## ErGa2 (space group #191), (10-10) in-plane biaxial strain of -1%
PBEsol results
density of electronic states g(E) within roughly 0.2 eV on either side of the Fermi level: 1.785 states/eV per atom
mean carrier speed at the Fermi energy: 1.629 10⁵ m/s
spin polarisation of the electronic states near the Fermi level: -73.54 %
maximum site-projected spin moment: 2.490 μB
elastic strain energy: 1.742 meV/atom
avg. in-plane stress (+ = tension): -1.474 GPa

## MoNbSe4 (space group #187), external pressure of 6 GPa
GFN1-xTB (tight binding) results
density of electronic states g(E) within roughly 0.2 eV on either side of the Fermi level: 0.772 states/eV per atom